Task: estimate the HSE06-D3(BJ)//r²SCAN+rVV10 result for the reaction H* + H* → H2(g) (recombinative desorption) at two bonded surface atoms (Ga-H and N-H) on otherwise uncovered (10-10) surface of GaN (lateral cell area of 1.32 nm²) (remark: r2SCAN+rVV10 missed its lab check on barriers).
Answer: energy barrier 2.53 eV and reverse barrier height with respect to the products in their adsorbed state 0.69 eV